Crystal & Symmetry & Method & Calculated spin-orbit-corrected G0W0 minimum direct gap [eV] & Smallest vertical gap minus band gap by single-shot GW including spin-orbit effects [eV] \\
\hline
BaTeO$_{4}$ (barium tellurate) & Pbcn & G₀W₀@r2SCAN (with r2SCAN's spin-orbit coupling added) & 5.22 & 0.00 \\